monoclinic Bi2Sb4STe8 (Cm) by HSE06+D3 → calculated energy gap 0.49 eV
tetragonal Pd2AuZn (P4/mmm), neutral Pd on the Zn site, 32-atom cell, from the pure elements by DFT (PBEsol) → defect formation energy 1.34 eV
monoclinic Ga6N3As2Sb (Cm), Ge atom occupying a Ga lattice site (site 4 of 6), 1 in 18 by DFT (PBEsol) → energy of substitution 0.42 eV
tetragonal Pd9AuSn2 (P4/mmm), neutral Pd monovacancy (site 4 of 4), 24-atom cell by DFT (PBEsol) → mean density of states in a window of roughly ±0.4 eV centred on E_F 0.744 states/eV per atom
rhombohedral SnGe3Se3Te (R3m), Ga atom occupying a Sn lattice site, 1 in 4 by r2SCAN+SOC (remark: doubtful: it includes the strain energy of another functional's geometry) → energy of substitution 0.10 eV
cubic Nb3Cu (Pm-3n) by r2SCAN meta-GGA → mean density of states in a window of roughly ±0.4 eV centred on E_F 1.120 states/eV per atom
monoclinic Rb2TeO2F4 (C2/m) by GW (G0W0@r2SCAN) → calculated direct band gap 7.015 eV
tetragonal Ag2GaAlO4 (I-4), Si atom occupying a Ga lattice site, 1 in 4 by r2SCAN+rVV10 → energy of substitution -2.74 eV